DFT (r2SCAN) run on intermetallic Y₄PtBi (P2₁/m) finished: bulk modulus B = 58 GPa
DFT (r2SCAN) run on MgRh4Zn2Ga (P4/mmm) finished: bulk modulus B = 179 GPa